First-principles data

At the r2SCAN+rVV10, against HSE06's band edges level, the Sb_{Te} defect in KErTe₂ (R-3m, rhombohedral) (remark: 4f levels left out) shows a trap depth of the deepest defect level, relative to the nearest band edge of 0.57 eV and a dopant acceptor ionisation energy (E_a − E_v) of 0.57 eV.
According to r2SCAN+rVV10, against HSE06's band edges, the In_{Sn} defect in ThSnI₆ (P-31c, trigonal) has a trap depth of the deepest defect level, relative to the nearest band edge of 0.98 eV and an acceptor ionisation energy (E_A − E_V) of 0.98 eV.